Relaxed structures from a DFT study of the reaction N-H* + Al(NMe2)3 → N-Al(NMe2)2* + HNMe2 (first ligand exchange) on β-Si3N4(0001) with 6.0 NH2 and 6.0 NH per nm²

They can include metastable forms, forms that only their symmetry keeps from distorting, and reference structures, such as a clean host or a free molecule. Many lattices were held, and may come from another functional. Learned potentials proposed many of the starting structures, and made any amorphous part.

A slab (1 Al, 6 C, 63 H, 72 N and 45 Si atoms), relaxed in r2SCAN+rVV10 with the first 60 atoms held:
187
Lattice="13.1581 0 0 -6.5791 11.3953 0 0 0 25" pbc="T T F"
H 10.907 0.976 6
H 6.859 1.361 6
H 1.971 1.461 6
H 4.328 4.775 6
H 0.28 5.159 6
H 8.55 5.26 6
H -2.251 8.573 6
H 6.859 8.958 6
H 1.971 9.058 6
H 4.546 1.866 6.36
H -0.657 2.727 6.36
H 9.268 3.005 6.359
H -2.033 5.664 6.36
H 5.922 6.525 6.36
H 2.69 6.803 6.359
H 4.546 9.463 6.36
H -0.657 10.323 6.36
H -3.89 10.602 6.359
N 8.772 0 7.197
Si 10.487 0.212 7.197
Si 7.731 1.378 7.197
Si 1.52 2.207 7.197
N -0.203 2.392 7.197
N 4.609 2.426 7.197
N 8.752 2.779 7.197
N 2.193 3.798 7.197
Si 3.908 4.011 7.197
Si 1.152 5.177 7.197
Si 8.099 6.006 7.197
N -1.97 6.225 7.197
N 6.376 6.19 7.197
N 2.173 6.577 7.197
N -4.386 7.597 7.197
Si -2.672 7.809 7.197
Si 7.731 8.975 7.197
Si 1.52 9.804 7.197
N -0.203 9.989 7.197
N 4.609 10.023 7.197
N -4.406 10.375 7.197
N 4.386 0 8.649
N 10.985 1.02 8.649
N 1.97 1.372 8.649
N 6.782 1.406 8.649
Si 5.059 1.591 8.649
Si -1.152 2.42 8.649
Si 9.251 3.586 8.649
N -2.193 3.798 8.649
N 4.406 4.818 8.649
N 0.203 5.205 8.649
N 8.549 5.171 8.649
Si -1.52 5.39 8.649
Si 5.427 6.218 8.649
Si 2.672 7.384 8.649
N 4.386 7.597 8.649
N -2.173 8.617 8.649
N 1.97 8.969 8.649
N 6.782 9.003 8.649
Si 5.059 9.188 8.649
Si -1.152 10.017 8.649
Si -3.908 11.183 8.649
Si 10.49 0.204 10.101
Si 7.74 1.392 10.098
Si 1.505 2.207 10.102
N -0.219 2.39 10.093
N 4.617 2.412 10.095
N 8.761 2.793 10.094
N 2.191 3.798 10.128
Si 3.912 3.995 10.1
Si 1.157 5.187 10.099
Si 8.087 6.006 10.103
N -1.964 6.212 10.093
N 6.361 6.19 10.094
N 2.179 6.59 10.094
N -4.385 7.597 10.13
Si -2.664 7.798 10.103
Si 7.74 8.986 10.102
Si 1.506 9.806 10.097
N -0.218 9.982 10.1
N 4.612 10.008 10.102
N -4.396 10.389 10.096
N 2.192 11.393 10.123
N 6.801 1.419 11.545
N 0.211 5.222 11.548
N 10.975 1.014 11.551
N 1.957 1.377 11.554
Si 5.084 1.589 11.558
Si -1.165 2.409 11.554
Si 9.244 3.6 11.56
N -2.195 3.799 11.646
N 4.402 4.803 11.552
N 8.528 5.173 11.556
Si -1.509 5.386 11.554
Si 5.416 6.2 11.553
Si 2.667 7.392 11.554
N -2.168 8.598 11.56
N 1.957 8.972 11.557
N 6.797 9.006 11.557
Si 5.077 9.178 11.557
Si -1.16 9.999 11.565
Si -3.904 11.202 11.555
N 4.385 7.589 11.652
N -2.183 11.394 11.654
N -0.157 2.417 12.932
N 4.566 2.462 12.932
N 8.744 2.733 12.943
N 6.419 6.211 12.936
N -2.021 6.252 12.934
N 2.166 6.523 12.948
N 4.565 10.057 12.928
N -4.403 10.329 12.935
Si 10.486 0.238 13.024
Si 7.713 1.373 13.023
Si 1.538 2.207 13.019
Si 3.893 4.024 13.015
Si 1.129 5.152 13.013
Si 8.115 6.001 13.022
Si -2.687 7.822 13.024
Si 7.736 8.965 13.012
Si 1.538 9.845 12.988
N -0.155 9.993 12.964
N 8.78 0.009 13.153
N 2.188 3.801 13.174
N 8.765 7.592 13.175
H 4.183 1.828 13.633
H 9.483 2.693 13.646
H -0.492 3.103 13.612
H -2.428 5.616 13.621
H 2.953 6.404 13.592
H 6.047 6.85 13.636
H -3.647 10.278 13.621
H -0.484 10.712 13.617
H 4.779 9.59 13.802
N 10.938 1.094 14.445
N 6.713 1.24 14.389
N 2.105 1.385 14.426
N 4.319 4.945 14.419
N 0.108 5.056 14.397
N 8.672 5.18 14.431
H 1.582 8.011 14.383
N -2.268 8.728 14.428
H 3.011 8.75 14.353
N 6.76 8.941 14.445
H 11.916 1.343 14.517
N 2.011 8.939 14.472
H 1.815 0.428 14.567
H 6.06 1.962 14.643
H 8.367 4.23 14.592
H 5.304 5.103 14.583
H -0.545 5.811 14.556
H -1.297 8.955 14.59
H 6.381 9.814 14.793
H 7.067 0.68 15.17
H 7.194 8.446 15.213
H 10.64 0.591 15.277
H 2.049 1.919 15.284
H 3.854 4.646 15.268
H 0.591 4.819 15.254
H 8.673 5.723 15.284
H -2.725 8.439 15.283
H 2.001 6.559 15.904
H 4.197 7.821 16.061
Al 1.991 9.557 16.374
H -1.19 11.382 16.471
N 3.812 9.843 16.615
N 0.884 10.977 16.721
C 4.48 8.562 16.821
H 5.572 8.674 16.766
H -0.771 9.676 16.756
H 8.79 1.22 16.852
C 1.678 6.694 16.942
C -0.513 10.706 17.023
H 7.104 1.623 17.129
H 0.808 6.029 17.105
N 1.357 8.066 17.226
C 7.867 0.849 17.306
H 5.469 10.924 17.364
H 10.505 0.386 17.459
C 4.387 10.796 17.547
H 2.49 6.302 17.587
H 4.256 8.114 17.807
H -0.741 10.828 18.095
H 8.016 0.795 18.399
C 0.969 8.202 18.614
H 4.288 10.485 18.605
H 0.044 7.644 18.842
H 0.791 9.251 18.87
H 1.744 7.82 19.305

A slab (1 Al, 4 C, 56 H, 71 N and 45 Si atoms), relaxed in r2SCAN+rVV10 with the first 60 atoms held:
177
Lattice="13.1581 0 0 -6.5791 11.3953 0 0 0 25" pbc="T T F"
H 10.907 0.976 6
H 6.859 1.361 6
H 1.971 1.461 6
H 4.328 4.775 6
H 0.28 5.159 6
H 8.55 5.26 6
H -2.251 8.573 6
H 6.859 8.958 6
H 1.971 9.058 6
H 4.546 1.866 6.36
H -0.657 2.727 6.36
H 9.269 3.005 6.359
H -2.033 5.664 6.36
H 5.922 6.525 6.36
H 2.689 6.803 6.359
H 4.546 9.463 6.36
H -0.657 10.323 6.36
H -3.89 10.602 6.359
N 8.772 0 7.197
Si 10.487 0.212 7.197
Si 7.731 1.379 7.197
Si 1.52 2.207 7.197
N -0.203 2.392 7.197
N 4.609 2.426 7.197
N 8.752 2.779 7.197
N 2.193 3.798 7.197
Si 3.908 4.011 7.197
Si 1.152 5.177 7.197
Si 8.099 6.006 7.197
N -1.97 6.225 7.197
N 6.376 6.191 7.197
N 2.173 6.577 7.197
N -4.386 7.597 7.197
Si -2.672 7.809 7.197
Si 7.731 8.975 7.197
Si 1.52 9.804 7.197
N -0.203 9.989 7.197
N 4.609 10.023 7.197
N -4.406 10.375 7.197
N 4.386 0 8.649
N 10.985 1.02 8.649
N 1.97 1.372 8.649
N 6.783 1.406 8.649
Si 5.059 1.591 8.649
Si -1.152 2.42 8.649
Si 9.251 3.586 8.649
N -2.193 3.799 8.649
N 4.406 4.818 8.649
N 0.203 5.205 8.649
N 8.549 5.171 8.649
Si -1.52 5.389 8.649
Si 5.427 6.218 8.649
Si 2.672 7.384 8.649
N 4.386 7.597 8.649
N -2.173 8.617 8.649
N 1.97 8.969 8.649
N 6.782 9.003 8.649
Si 5.059 9.188 8.649
Si -1.152 10.017 8.649
Si -3.908 11.183 8.649
N 8.777 0.001 10.137
Si 10.496 0.195 10.098
Si 7.738 1.389 10.106
Si 1.507 2.212 10.1
N -0.222 2.392 10.099
N 4.625 2.412 10.097
N 8.765 2.791 10.101
N 2.193 3.802 10.122
Si 3.915 3.993 10.099
Si 1.158 5.191 10.099
Si 8.086 6.009 10.101
N -1.965 6.213 10.092
N 6.362 6.183 10.092
N 2.171 6.595 10.092
N -4.387 7.597 10.125
Si -2.668 7.801 10.103
Si 7.74 8.989 10.105
Si 1.503 9.803 10.108
N -0.221 9.993 10.093
N 4.615 10.006 10.087
N -4.403 10.394 10.096
Si 5.414 6.19 11.547
Si 5.083 9.138 11.517
Si -1.176 10.012 11.55
N 4.378 0.009 11.642
N 11.015 0.979 11.574
N 1.949 1.391 11.553
N 6.808 1.414 11.568
Si 5.084 1.587 11.563
Si -1.16 2.412 11.561
Si 9.246 3.612 11.557
N 4.418 4.786 11.553
N 0.211 5.217 11.553
N 8.532 5.185 11.562
Si -1.509 5.398 11.557
Si 2.653 7.407 11.553
N 4.377 7.569 11.617
N -2.184 8.61 11.553
N 1.943 8.98 11.564
N 6.793 9.009 11.55
Si -3.921 11.207 11.559
N -2.191 3.801 11.656
N 4.574 2.453 12.947
N 8.757 2.718 12.932
N 6.411 6.223 12.936
N -2.036 6.273 12.927
N 2.172 6.529 12.936
N -0.167 10.024 12.918
N 4.517 9.959 12.892
N -4.459 10.36 12.93
Si 10.473 0.135 12.98
Si 7.731 1.354 13.042
Si 1.551 2.212 13.026
N -0.167 2.421 12.971
Si 3.9 4.023 13.016
Si 1.148 5.169 13.009
Si 8.109 6.036 13.018
Si -2.704 7.854 13.028
Si 7.675 8.999 13.062
Si 1.511 9.792 13.056
N 2.194 3.808 13.154
N 8.748 7.626 13.19
N 2.211 11.39 13.207
H 4.167 1.811 13.628
H -0.438 3.195 13.588
H -2.41 5.638 13.632
H 2.93 6.479 13.619
H 6.06 6.914 13.601
H 4.129 9.302 13.565
H 9.316 2.954 13.743
H -3.833 10.493 13.719
H -0.559 10.599 13.659
H 12.092 1.31 14.154
N 2.128 1.43 14.447
N 4.327 4.937 14.419
N 0.132 5.076 14.408
N 8.635 5.183 14.44
N -2.234 8.72 14.438
N 6.668 9.039 14.442
N 11.351 0.646 14.459
N 6.778 1.313 14.462
N 1.888 9.009 14.512
H 5.305 5.141 14.569
H -0.513 5.841 14.558
H 1.738 8.014 14.576
H -1.252 8.848 14.64
H 6.064 1.998 14.651
H 8.13 4.336 14.668
H 1.556 0.684 14.857
H 2.686 9.327 15.077
H 10.781 1.122 15.154
H 2.286 2.116 15.177
H 7.096 8.451 15.156
H 7.138 0.847 15.281
H 3.866 4.664 15.277
H 0.619 4.837 15.263
H 8.687 5.78 15.256
H -2.765 8.522 15.274
Al 5.708 10.405 15.265
H 4.702 7.641 15.649
N 4.268 9.638 16.142
N -6.257 11.323 16.336
H -4.827 9.784 16.374
C 4.295 8.227 16.48
H -0.818 1.684 16.617
H 3.28 7.846 16.687
H 10.199 0.069 16.984
C -5.123 10.665 16.952
H -4.243 11.332 16.994
C 0.007 1.129 17.074
H 0.87 1.819 17.114
C 3.641 10.391 17.212
H 4.9 8.008 17.38
H 2.596 10.076 17.371
H -5.324 10.343 17.99
H -0.275 0.928 18.124
H 4.163 10.281 18.179

A slab (1 Al, 4 C, 56 H, 71 N and 45 Si atoms), relaxed in r2SCAN+rVV10 with the first 60 atoms held:
177
Lattice="13.1581 0 0 -6.5791 11.3953 0 0 0 25" pbc="T T F"
H 10.907 0.976 6
H 6.859 1.361 6
H 1.971 1.461 6
H 4.328 4.775 6
H 0.28 5.159 6
H 8.55 5.26 6
H -2.251 8.573 6
H 6.859 8.958 6
H 1.971 9.058 6
H 4.546 1.866 6.36
H -0.657 2.727 6.36
H 9.269 3.005 6.359
H -2.033 5.664 6.36
H 5.922 6.525 6.36
H 2.689 6.803 6.359
H 4.546 9.463 6.36
H -0.657 10.323 6.36
H -3.89 10.602 6.359
N 8.772 0 7.197
Si 10.487 0.212 7.197
Si 7.731 1.379 7.197
Si 1.52 2.207 7.197
N -0.203 2.392 7.197
N 4.609 2.426 7.197
N 8.752 2.779 7.197
N 2.193 3.798 7.197
Si 3.908 4.011 7.197
Si 1.152 5.177 7.197
Si 8.099 6.006 7.197
N -1.97 6.225 7.197
N 6.376 6.191 7.197
N 2.173 6.577 7.197
N -4.386 7.597 7.197
Si -2.672 7.809 7.197
Si 7.731 8.975 7.197
Si 1.52 9.804 7.197
N -0.203 9.989 7.197
N 4.609 10.023 7.197
N -4.406 10.375 7.197
N 4.386 0 8.649
N 10.985 1.02 8.649
N 1.97 1.372 8.649
N 6.783 1.406 8.649
Si 5.059 1.591 8.649
Si -1.152 2.42 8.649
Si 9.251 3.586 8.649
N -2.193 3.799 8.649
N 4.406 4.818 8.649
N 0.203 5.205 8.649
N 8.549 5.171 8.649
Si -1.52 5.389 8.649
Si 5.427 6.218 8.649
Si 2.672 7.384 8.649
N 4.386 7.597 8.649
N -2.173 8.617 8.649
N 1.97 8.969 8.649
N 6.782 9.003 8.649
Si 5.059 9.188 8.649
Si -1.152 10.017 8.649
Si -3.908 11.183 8.649
Si 10.491 0.199 10.09
Si 7.737 1.384 10.098
Si 1.505 2.209 10.097
N -0.221 2.389 10.096
N 4.62 2.418 10.098
N 8.757 2.789 10.093
N 2.194 3.796 10.113
Si 3.911 4.005 10.102
Si 1.16 5.184 10.096
Si 8.092 6.004 10.096
N -1.956 6.212 10.094
N 6.367 6.189 10.097
N 2.184 6.585 10.1
N -4.379 7.593 10.115
Si -2.662 7.795 10.098
Si 7.741 8.975 10.087
Si 1.509 9.8 10.109
N -0.22 9.989 10.097
N 4.627 10.015 10.113
N -4.403 10.385 10.097
N 2.191 11.392 10.116
N 10.95 1.035 11.535
N 1.94 1.373 11.548
Si 9.254 3.598 11.545
N 0.212 5.183 11.542
N 8.573 5.181 11.54
N 6.801 8.955 11.534
N 6.792 1.413 11.553
Si 5.073 1.594 11.563
Si -1.167 2.406 11.555
N 4.389 4.823 11.558
Si -1.497 5.383 11.551
Si 5.414 6.226 11.554
Si 2.681 7.397 11.562
N 4.391 7.613 11.617
N -2.172 8.601 11.551
N 1.965 8.978 11.569
Si 5.081 9.205 11.611
Si -1.175 10.011 11.552
Si -3.928 11.198 11.561
N 4.372 0.007 11.655
N -2.189 3.799 11.659
Si 10.466 0.146 12.939
N 8.736 2.723 12.927
N 6.419 6.188 12.943
N -1.986 6.254 12.941
N 2.183 6.524 12.947
N -0.187 10.008 12.943
N -4.453 10.326 12.943
Si 7.732 1.339 13.005
Si 1.533 2.2 13.013
N -0.182 2.394 12.97
N 4.576 2.465 12.957
Si 3.873 4.027 13.007
Si 1.15 5.175 13.003
Si 8.111 5.986 13.002
Si -2.668 7.819 13.012
Si 7.753 8.925 12.951
Si 1.504 9.787 13.038
N 4.722 10.084 13.019
N 2.172 3.796 13.112
N 8.788 7.568 13.143
N 2.195 11.371 13.118
H 4.111 1.821 13.604
H -0.452 3.168 13.585
H -2.39 5.62 13.63
H -0.512 10.709 13.61
H 9.394 2.847 13.688
H 5.888 5.756 13.715
H 2.147 7.182 13.739
H -3.753 10.368 13.683
H 11.832 1.437 14.337
H 6.193 7.98 14.262
N 6.765 1.247 14.425
N 2.155 1.399 14.408
N 0.164 5.092 14.422
N 8.63 5.158 14.434
N -2.278 8.722 14.429
N 6.709 8.858 14.395
N 11.068 0.772 14.478
N 4.453 4.807 14.453
N 1.857 8.92 14.47
H 6.05 1.937 14.597
H 8.196 4.263 14.617
H -0.495 5.842 14.579
H -1.318 9.001 14.567
H 1.623 0.592 14.747
Al 5.404 10.307 14.845
H 3.824 5.479 14.874
H 4.363 7.524 15.04
H 1.068 8.655 15.043
H 2.672 9.221 15.038
H 10.408 1.134 15.156
H 2.244 2.055 15.176
H 4.801 4.173 15.161
H 7.333 8.679 15.18
H 7.194 0.887 15.266
H 0.669 4.856 15.267
H 8.595 5.739 15.264
H -2.711 8.408 15.287
H -0.268 1.856 15.835
C 4.28 7.943 16.05
N 4.243 9.384 15.988
N 6.65 11.158 16.008
H 3.352 7.527 16.485
C -0.019 1.092 16.576
H 5.116 7.541 16.66
H 7.036 9.259 16.9
H 0.945 1.405 17.013
C -5.865 10.319 17.008
H -4.761 10.406 17.003
H 3.95 11.042 17.242
C 3.93 9.947 17.281
H 12.4 1.167 17.399
H 2.923 9.647 17.623
H 6.967 10.58 18.029
H 4.636 9.643 18.076

A slab (1 Al, 4 C, 56 H, 71 N and 45 Si atoms), relaxed in r2SCAN+rVV10 with the first 60 atoms held:
177
Lattice="13.1581 0 0 -6.5791 11.3953 0 0 0 25" pbc="T T F"
H 10.907 0.976 6
H 6.859 1.361 6
H 1.971 1.461 6
H 4.328 4.775 6
H 0.28 5.159 6
H 8.55 5.26 6
H -2.251 8.573 6
H 6.859 8.958 6
H 1.971 9.058 6
H 4.546 1.866 6.36
H -0.657 2.727 6.36
H 9.269 3.005 6.359
H -2.033 5.664 6.36
H 5.922 6.525 6.36
H 2.689 6.803 6.359
H 4.546 9.463 6.36
H -0.657 10.323 6.36
H -3.89 10.602 6.359
N 8.772 0 7.197
Si 10.487 0.212 7.197
Si 7.731 1.379 7.197
Si 1.52 2.207 7.197
N -0.203 2.392 7.197
N 4.609 2.426 7.197
N 8.752 2.779 7.197
N 2.193 3.798 7.197
Si 3.908 4.011 7.197
Si 1.152 5.177 7.197
Si 8.099 6.006 7.197
N -1.97 6.225 7.197
N 6.376 6.191 7.197
N 2.173 6.577 7.197
N -4.386 7.597 7.197
Si -2.672 7.809 7.197
Si 7.731 8.975 7.197
Si 1.52 9.804 7.197
N -0.203 9.989 7.197
N 4.609 10.023 7.197
N -4.406 10.375 7.197
N 4.386 0 8.649
N 10.985 1.02 8.649
N 1.97 1.372 8.649
N 6.783 1.406 8.649
Si 5.059 1.591 8.649
Si -1.152 2.42 8.649
Si 9.251 3.586 8.649
N -2.193 3.799 8.649
N 4.406 4.818 8.649
N 0.203 5.205 8.649
N 8.549 5.171 8.649
Si -1.52 5.389 8.649
Si 5.427 6.218 8.649
Si 2.672 7.384 8.649
N 4.386 7.597 8.649
N -2.173 8.617 8.649
N 1.97 8.969 8.649
N 6.782 9.003 8.649
Si 5.059 9.188 8.649
Si -1.152 10.017 8.649
Si -3.908 11.183 8.649
N 8.772 -0.001 10.111
Si 10.492 0.198 10.091
Si 7.738 1.386 10.1
Si 1.505 2.21 10.098
N -0.22 2.392 10.097
N 4.62 2.416 10.098
N 8.758 2.791 10.092
N 2.196 3.797 10.119
Si 3.915 4.002 10.104
Si 1.164 5.186 10.097
Si 8.091 6.003 10.097
N -1.953 6.212 10.095
N 6.364 6.189 10.1
N 2.182 6.59 10.102
N -4.381 7.591 10.111
Si -2.665 7.792 10.095
Si 7.74 8.973 10.086
Si 1.509 9.805 10.108
N -0.22 9.989 10.092
N 4.627 10.012 10.115
N -4.407 10.386 10.096
N 10.951 1.035 11.535
Si 9.258 3.598 11.544
N 0.222 5.196 11.549
N 8.576 5.183 11.541
N -2.179 8.6 11.545
N 6.803 8.949 11.534
Si -1.182 10.009 11.537
N 4.367 0.003 11.645
N 1.938 1.375 11.552
N 6.796 1.41 11.555
Si 5.079 1.584 11.557
Si -1.167 2.404 11.556
N 4.398 4.81 11.565
Si -1.493 5.385 11.552
Si 5.412 6.221 11.558
Si 2.674 7.415 11.557
N 4.385 7.61 11.636
N 1.959 8.986 11.569
Si 5.084 9.205 11.615
Si -3.93 11.199 11.558
N -2.184 3.801 11.657
Si 10.466 0.145 12.942
N 8.737 2.722 12.918
N 6.424 6.189 12.942
N -1.975 6.254 12.944
N 2.163 6.528 12.931
Si 7.758 8.921 12.95
N -0.191 10 12.913
N -4.449 10.323 12.941
Si 7.737 1.338 13.018
Si 1.53 2.195 13.021
N -0.181 2.394 12.97
N 4.572 2.442 12.954
Si 3.882 4.007 13.013
Si 1.148 5.164 13.012
Si 8.117 5.984 13.006
Si -2.659 7.819 13.012
N 4.734 10.089 13.018
N 2.178 3.793 13.135
N -4.362 7.566 13.145
Si 1.495 9.79 13.051
N 2.198 11.366 13.112
H 4.085 1.802 13.589
H -0.463 3.158 13.591
H -2.381 5.621 13.632
H 9.358 2.875 13.704
H 5.886 5.8 13.727
H -3.753 10.376 13.683
H -0.588 10.573 13.651
H 2.533 6.923 13.787
H 6.221 7.974 14.285
N 2.147 1.387 14.415
H 11.803 1.438 14.383
N 0.173 5.083 14.435
N 8.629 5.155 14.437
N -2.254 8.71 14.436
N 6.725 8.861 14.396
N 11.049 0.761 14.493
N 6.865 1.344 14.494
N 4.471 4.765 14.467
H 5.969 1.799 14.569
H 8.191 4.264 14.636
H -0.492 5.823 14.614
H -1.276 8.881 14.628
N 1.764 9.073 14.562
H 1.612 0.583 14.756
H 1.31 8.209 14.812
Al 5.398 10.294 14.847
H 4.353 7.524 14.898
H 3.814 5.273 15.044
H 6.994 0.585 15.146
H 5.039 4.163 15.051
H 2.645 9.252 15.074
H 10.365 1.101 15.16
H 2.253 2.04 15.184
H 7.354 8.709 15.183
H 0.646 4.78 15.276
H 8.626 5.739 15.265
H -2.738 8.409 15.272
H -0.274 1.836 15.861
C 4.25 7.882 15.93
N 4.262 9.321 15.967
N 6.633 11.138 16.025
H 3.3 7.465 16.32
H 5.056 7.409 16.53
C -0.032 1.068 16.6
H 6.983 9.229 16.911
H 0.932 1.374 17.043
C -5.898 10.284 17.023
H -4.793 10.352 17.021
C 3.95 9.81 17.29
H 4.045 10.9 17.33
H 12.382 1.144 17.418
H 2.916 9.556 17.586
H 6.937 10.547 18.044
H 4.614 9.4 18.074

A slab (1 Al, 4 C, 56 H, 71 N and 45 Si atoms), relaxed in r2SCAN+rVV10 with the first 60 atoms held:
177
Lattice="13.1581 0 0 -6.5791 11.3953 0 0 0 25" pbc="T T F"
H 10.907 0.976 6
H 6.859 1.361 6
H 1.971 1.461 6
H 4.328 4.775 6
H 0.28 5.159 6
H 8.55 5.26 6
H -2.251 8.573 6
H 6.859 8.958 6
H 1.971 9.058 6
H 4.546 1.866 6.36
H -0.657 2.727 6.36
H 9.268 3.005 6.359
H -2.033 5.664 6.36
H 5.922 6.525 6.36
H 2.69 6.803 6.359
H 4.546 9.463 6.36
H -0.657 10.323 6.36
H -3.89 10.602 6.359
N 8.772 0 7.197
Si 10.487 0.212 7.197
Si 7.731 1.378 7.197
Si 1.52 2.207 7.197
N -0.203 2.392 7.197
N 4.609 2.426 7.197
N 8.752 2.779 7.197
N 2.193 3.798 7.197
Si 3.908 4.011 7.197
Si 1.152 5.177 7.197
Si 8.099 6.006 7.197
N -1.97 6.225 7.197
N 6.376 6.19 7.197
N 2.173 6.577 7.197
N -4.386 7.597 7.197
Si -2.672 7.809 7.197
Si 7.731 8.975 7.197
Si 1.52 9.804 7.197
N -0.203 9.989 7.197
N 4.609 10.023 7.197
N -4.406 10.375 7.197
N 4.386 0 8.649
N 10.985 1.02 8.649
N 1.97 1.372 8.649
N 6.782 1.406 8.649
Si 5.059 1.591 8.649
Si -1.152 2.42 8.649
Si 9.251 3.586 8.649
N -2.193 3.798 8.649
N 4.406 4.818 8.649
N 0.203 5.205 8.649
N 8.549 5.171 8.649
Si -1.52 5.39 8.649
Si 5.427 6.218 8.649
Si 2.672 7.384 8.649
N 4.386 7.597 8.649
N -2.173 8.617 8.649
N 1.97 8.969 8.649
N 6.782 9.003 8.649
Si 5.059 9.188 8.649
Si -1.152 10.017 8.649
Si -3.908 11.183 8.649
N 8.777 0.001 10.137
Si 10.495 0.195 10.098
Si 7.738 1.389 10.106
Si 1.507 2.212 10.1
N -0.222 2.392 10.099
N 4.624 2.412 10.097
N 8.765 2.791 10.102
N 2.192 3.802 10.123
Si 3.915 3.993 10.099
Si 1.157 5.191 10.1
Si 8.086 6.009 10.101
N -1.964 6.213 10.093
N 6.362 6.183 10.092
N 2.171 6.595 10.093
N -4.387 7.597 10.126
Si -2.668 7.801 10.103
Si 7.74 8.989 10.105
Si 1.502 9.803 10.108
N -0.221 9.994 10.093
N 4.615 10.006 10.088
N -4.403 10.394 10.096
Si 5.414 6.19 11.547
Si 5.083 9.138 11.517
Si -1.177 10.012 11.55
N 4.378 0.009 11.643
N 11.015 0.98 11.574
N 1.949 1.391 11.553
N 6.807 1.414 11.568
Si 5.084 1.587 11.563
Si -1.16 2.412 11.562
Si 9.246 3.612 11.557
N 4.418 4.786 11.553
N 0.211 5.217 11.554
N 8.531 5.185 11.562
Si -1.509 5.398 11.557
Si 2.653 7.407 11.554
N 4.377 7.569 11.618
N -2.184 8.61 11.553
N 1.942 8.98 11.565
N 6.793 9.009 11.55
Si -3.922 11.207 11.559
N -2.191 3.801 11.656
N 4.572 2.452 12.947
N 8.758 2.718 12.932
N 6.411 6.223 12.937
N -2.037 6.272 12.928
N 2.174 6.529 12.937
N -0.168 10.024 12.919
N 4.517 9.959 12.892
N -4.459 10.359 12.931
Si 10.472 0.135 12.979
Si 7.731 1.355 13.042
Si 1.551 2.212 13.025
N -0.167 2.422 12.971
Si 3.9 4.023 13.016
Si 1.149 5.17 13.01
Si 8.109 6.035 13.018
Si -2.704 7.853 13.028
Si 7.676 8.998 13.061
Si 1.51 9.792 13.056
N 2.194 3.808 13.156
N 8.748 7.624 13.19
N 2.21 11.391 13.207
H 4.16 1.81 13.625
H -0.438 3.197 13.587
H -2.413 5.637 13.631
H 2.932 6.477 13.618
H 6.061 6.918 13.598
H 4.126 9.303 13.564
H 9.315 2.956 13.744
H -3.826 10.484 13.716
H -0.558 10.605 13.657
H 12.089 1.312 14.155
N 2.131 1.429 14.445
N 4.327 4.934 14.421
N 0.132 5.079 14.408
N 8.633 5.182 14.44
N -2.236 8.72 14.438
N 6.669 9.035 14.441
N 11.349 0.646 14.459
N 6.778 1.317 14.461
N 1.888 9.011 14.513
H 6.058 1.996 14.646
H 5.305 5.142 14.568
H -0.514 5.844 14.554
H 1.739 8.015 14.577
H -1.254 8.854 14.639
H 8.128 4.334 14.666
H 1.567 0.674 14.847
H 2.688 9.328 15.076
H 10.777 1.119 15.154
H 2.279 2.112 15.179
H 7.093 8.445 15.154
H 7.132 0.847 15.28
H 3.871 4.652 15.279
H 0.619 4.846 15.265
H 8.681 5.778 15.258
H -2.765 8.519 15.275
Al 5.71 10.402 15.263
H 4.706 7.638 15.637
N 4.276 9.631 16.143
N -6.254 11.322 16.331
H -4.851 9.76 16.405
C 4.299 8.218 16.472
H -0.785 1.706 16.574
H 3.283 7.837 16.674
H 10.219 0.058 16.999
C -5.135 10.655 16.965
H -4.244 11.308 17.003
C 0.022 1.14 17.051
H 0.897 1.815 17.096
C 3.652 10.379 17.217
H 4.901 7.991 17.372
H 2.605 10.069 17.371
H -5.349 10.353 18.007
H -0.279 0.958 18.098
H 4.171 10.257 18.185
